Calculated properties

Calculations on the (01-12) surface plane of Ge6AsTe6Br3 (R3m) with r²SCAN+rVV10 yield a surface energy of 0.26 J/m2.

Calculations on Ca2SiS4 (Pnma) with r²SCANh yield a volume of 24.7 Å³/atom.

With HSE06, we obtain for AgMg2(PO4)2 (I4cm) a theoretical least direct gap of 2.47 eV, a density of 3.03 g/cm³ and an energy above competing phases of 34 meV/atom.

Calculations on Zn3N2 (P63/mmc) with the learned potential PET-MAD, at its own relaxed structure and not DFT's yield a volume in a learned potential, at its own relaxed structure of 11.57 Å³ per atom, a formation energy in a learned potential, at its own relaxed structures of -0.043 eV per atom and an energy above rivals in a learned potential, at its own relaxed structures of 14 meV per atom. As measured, Zn3N2 (cubic, Ia-3) has a formation enthalpy of -22.6 kJ/mol (298 K).

Calculations on Nb3Ru (Pm-3n) with r2SCAN yield a density of 9.28 g/cm³, an energy above competing phases of 9 meV/atom, a cohesive energy of 6.64 eV/atom and a states at Fermi level of 0.75 per eV per atom.

Calculations on ordered Mg0.5Zn0.5S (Pnma) with r2SCAN yield a formation energy of -1.18 eV/atom.

Calculations on Zn3SnO (Pm-3m) (start: HSE06) with G0W0@HSE06 with spin-orbit coupling yield a margin of the class by G0W0 of 3.83 eV, an inversion energy by G0W0 (negative if inverted) of -3.93 eV and a lasting inversion energy by G0W0 of -3.83 eV.

Calculations on Rb4NaGeO3(NH)(NH2) (P-1) with G0W0 with the Bethe-Salpeter equation (from r²SCAN) yield a theoretical optical gap by G0W0 and the Bethe-Salpeter equation of 3.19 eV, an energy of the lowest direct exciton by G0W0 and the Bethe-Salpeter equation of 3.21 eV and a theoretical binding energy of the exciton that the optical gap counts of 0.78 eV.

With r2SCAN, we obtain for NaCoAs (P4/nmm) (remark: the magnetic order is undecided) a largest atomic moment of 1.16 μB, a magnetisation of 0.00 T, a size of the spin polarisation at Fermi level of 0.00 % and a lead of parallel spins over the best other order of -1 meV per magnetic atom.

With r2SCAN, we obtain for Mg2(SO4)S (Pna2_1) a formation energy of -1.94 eV/atom.

Calculations on Ti5ReO12 (P2/c) with r²SCAN+U yield a theoretical band gap of 0.39 eV.

Calculations on Ba3RuNb4O15 (P4/mbm) with a learned potential, on a structure that the potential relaxed and DFT didn't yield a volume by a learned potential, on a structure that it relaxed and DFT didn't of 13.46 Å³ per atom, a formation energy by a learned potential, on a structure that it relaxed and DFT didn't of -2.866 eV per atom and an energy above rivals by a learned potential, on a structure that it relaxed and DFT didn't of 35 meV per atom.

Calculations on Ba2Hg6ScCr3Os4O24 (R-3) with r²SCAN+rVV10 yield a volume of 11.8 Å³/atom.

With r²SCAN+rVV10, we obtain for Co3In3P4 (Pmn2_1) a formation energy of -0.34 eV/atom.

Calculations on Fe3Pd4Al8 (Pm-3m) (double counting: fixed, bands: pbesol, kelvin: 600) with PBEsol+DMFT at 600 K with a fixed double counting yield a magnetic ions' share of the states at the poorer edge of the gap by DMFT, taken as 0 if there is no gap or a wide band sets it of 0.00 %.

Calculations on Zr2Fe3Si (P6_3/mmc) with PBEsol yield a formation energy of -0.58 eV/atom.

With r²SCAN+U+rVV10, we obtain for Ni2Al2O5 (Pmma) a largest atomic moment of 1.68 μB, a magnetisation of 0.00 T and a lead of parallel spins over the best other order of -72 meV per magnetic atom.

Calculations on Ir2PdGe (P4/mbm) with r2SCAN yield a density of 16.12 g/cm³, an energy above competing phases of 138 meV/atom, a cohesive energy of 5.70 eV/atom and a states at Fermi level of 0.70 per eV per atom.

With r2SCAN, we obtain for Mo3S4 (R-3) a theoretical band gap of 0.00 eV. Experimentally, it has a band gap of 0 eV (Mo6PbS8 type, a metal, no gap).

Calculations on ZnAu3GaSe4 (P4/nmm) with r²SCAN+rVV10 yield a net magnetic moment of 0.00 μB/atom.

With r2SCAN, we obtain for InW2N5 (P4_2/mnm) a net magnetic moment of 0.00 μB/atom.

Calculations on FePb2Sb (C2/m) with r²SCAN+rVV10 (remark: the magnetic order is undecided) yield a largest atomic moment of 2.84 μB, a magnetisation of 0.29 T, a size of the spin polarisation at Fermi level of 11 % and a lead of parallel spins over the best other order of 0.0 meV per magnetic atom.

Calculations on Sc2Ta2N (P4/nmm) with r2SCAN yield a net magnetic moment of 0.00 μB/atom.

With r²SCAN+U, we obtain for SrFe5OsO11 (Pnma) a density of 6.15 g/cm³ and an energy above competing phases of 23 meV/atom.